Computed values

Q: What does r2SCAN meta-GGA give for the (1 0 1) facet of Ag3CuS2 in I41/a, no. 88 (remark: perhaps lowered by a distortion)?
A: The surface energy γ is 0.40 J/m2.

Q: What does r2SCAN+rVV10 give for the (001) surface of ZnInAlS4 in P21/m?
A: The surface energy γ is 0.14 J/m2.

Q: What does r2SCAN meta-GGA give for the (0 1 1) facet of Ta3Nb2Ge4 in P21/c, no. 14?
A: The surface energy γ is 1.75 J/m2.

Task: estimate the r2SCAN+D4 result for the (1 0 2) facet of Ag4Ta7VF48 in P1, no. 1.
Answer: surface energy γ 0.17 J/m2

Task: estimate the r2SCAN+U result for the (1 1 3) facet of BaMn2Fe4O11 in Cc, no. 9 (remark: may be polar).
Answer: surface energy γ 1.42 J/m2

Task: estimate the r2SCAN meta-GGA result for the (1 1 0) facet of CuInSnS4 thiospinel in Imma, no. 74.
Answer: surface energy γ 0.47 J/m2

Task: estimate the r2SCAN meta-GGA result for the (0 1 0) facet of Rh6AgIn5 in Cmmm, no. 65.
Answer: surface energy γ 1.47 J/m2

Task: estimate the r2SCAN meta-GGA result for the (22-1) surface of Hf8C2N3 in C2/m.
Answer: surface energy γ 2.27 J/m2

Q: What does r2SCAN meta-GGA give for the (001) surface of Ti3Tc in Immm?
A: The surface energy γ is 2.44 J/m2.

Task: estimate the r2SCAN meta-GGA result for the (1 1 0) facet of Ca2SnGeSi2O10 in P-1, no. 2.
Answer: surface energy γ 0.77 J/m2

Q: What does r2SCAN meta-GGA give for the (010) surface of FeAs2 in Pnnm (no spin)?
A: The surface energy γ is 1.41 J/m2.

Task: estimate the DFT-LDA result for the (2 1 1) facet of NaLaPb2 in P4/mmm, no. 123.
Answer: surface energy γ 0.74 J/m2

Task: estimate the r2SCAN+rVV10 result for the (1 1 2) facet of BaAgTeF in P4/nmm, no. 129.
Answer: surface energy γ 0.61 J/m2

Task: estimate the r2SCAN meta-GGA result for the (1 1 2) facet of TiNiSi-type MnNiSi.
Answer: surface energy γ 1.86 J/m2

Task: estimate the r2SCAN meta-GGA result for the (10-3) surface of Ta7Nb8PbC16 in P-1.
Answer: surface energy γ 1.24 J/m2

Task: estimate the r2SCAN meta-GGA result for the (02-21) facet of AgAu31S16 in R-3m, no. 166.
Answer: surface energy γ 0.51 J/m2

Task: estimate the r2SCAN meta-GGA result for the (111) surface of Yb3PbO in Pm-3m.
Answer: surface energy γ 1.08 J/m2

Task: estimate the r2SCAN meta-GGA result for the (1 1 1) facet of orthorhombic palladium monosilicide.
Answer: surface energy γ 1.28 J/m2

Q: What does r2SCAN meta-GGA give for the (0001) surface of MoRu3 in P63/mmc?
A: The surface energy γ is 2.54 J/m2.

Q: What does r2SCAN meta-GGA give for the (1 1 -1) facet of Ca8Ta11PO38 in P2, no. 3?
A: The surface energy γ is 0.86 J/m2.

Q: What does r2SCAN meta-GGA give for the (1 0 0) facet of MnFe2Ga3 in Cmmm, no. 65?
A: The surface energy γ is 1.49 J/m2.

Q: What does r2SCAN meta-GGA give for the (010) surface of K3Au4 in Cmcm?
A: The surface energy γ is 0.27 J/m2.

Task: estimate the r2SCAN meta-GGA result for the (1 2 -1) facet of Be8Sn7SiAs12P4 in P1, no. 1.
Answer: surface energy γ 0.91 J/m2

Q: What does r2SCAN+rVV10 give for the (0 1 3) facet of Sc5MgAu6 in Immm, no. 71?
A: The surface energy γ is 1.51 J/m2.

Q: What does r2SCAN meta-GGA give for the (2 0 -1) facet of Cu2Ga2TeS3 in C2, no. 5?
A: The surface energy γ is 0.44 J/m2.

Q: What does DFT (PBEsol) give for the (0 1 2) facet of CaNbO3 in Pnma, no. 62 (remark: perhaps lowered by a distortion)?
A: The surface energy γ is 1.27 J/m2.

Task: estimate the r2SCAN meta-GGA result for the (1 1 1) facet of Os3Ge7 in Im-3m, no. 229 (remark: perhaps lowered by a distortion).
Answer: surface energy γ 1.21 J/m2

Q: What does r2SCAN meta-GGA give for the (021) surface of KPd5Sb3 in Cmcm?
A: The surface energy γ is 0.76 J/m2.

Task: estimate the r2SCAN meta-GGA result for the (10-11) facet of Hf6PtSn2 in P-62m, no. 189.
Answer: surface energy γ 1.88 J/m2

Q: What does r2SCAN meta-GGA give for the (11-20) facet of YPt5 in P6/mmm, no. 191?
A: The surface energy γ is 1.62 J/m2.

Task: estimate the r2SCAN meta-GGA result for the (3 0 1) facet of Cu3Ru4O12 in Im-3, no. 204.
Answer: surface energy γ 1.51 J/m2

Q: What does r2SCAN meta-GGA give for the (1 1 0) facet of La2Ni2In in P4/mbm, no. 127 (spin-restricted)?
A: The surface energy γ is 1.02 J/m2.